DFT results

formula & symmetry & method & ⟨d_NN⟩ (Cr site, 4-fold coordination) [Å] \\
\hline
Ag6GeCrS8 & Pm, no. 6 & GGA-PBEsol & 2.102 \\